Calculated properties

When Li2CmMo4PoO16 (space group P-4, no. 81) is calculated with DFT-r2SCAN, the volume is 12 Å³ per atom.
We ran DFT-r2SCAN on Hf2Cd (space group I4/mmm, no. 139) and found that its volume is 22 Å³ per atom.
When CsPu2F6 (space group C2/m, no. 12) is calculated with DFT-r2SCAN, the volume is 24 Å³ per atom.
We ran DFT-r2SCAN on LiF3 (space group R-3m, no. 166) and found that its volume is 11 Å³ per atom.
When EuPtH6 (space group R-3m, no. 166) is calculated with DFT-r2SCAN, the volume is 10 Å³ per atom.
We ran r2SCAN+rVV10 on KAuCl2 (space group R-3m, no. 166) and found that its volume is 36 Å³ per atom.
We ran r2SCAN+rVV10 on CuInSn2Se5 (space group Cmc21) and found that its volume is 26 Å³ per atom.
When LaEu2PdPt2Pb3 (space group Amm2, no. 38) is calculated with DFT-r2SCAN, the volume is 25 Å³ per atom.